We ran r2SCAN on rock salt magnesium selenide in Fm-3m (at 1.5 GPa) and found that its mean lattice thermal conductivity at 300 K is 14.26 W/(m K) and its mean lattice thermal conductivity at 300 K with a single isotope of each element is 14.79 W/(m K).
We ran HSE06 on ordered V3Sn0.5Ge0.5 in Pm-3 and found that its calculated band gap is 0.00 eV.